Calculated properties

At the DFT-r2SCAN level, an O atom (bonded to 1 Ga and 2 Zn; 3.75 Å from the defect) at interstitial H (charge +1; as a hydroxyl; nearest metals Zn at 2.4 Å, Ga at 2.6 Å, Ga at 2.6 Å, In at 3.1 Å and Zn at 3.2 Å) in reduced-density amorphous InGaZnO<sub>4</sub> (ρ = 5.53 g cm⁻³) (remark: such values missed their lab check; a learned potential made the glass) shows a quadrupole coupling C_Q of ¹⁷O of -3.79 MHz and a field-gradient asymmetry η of 0.59.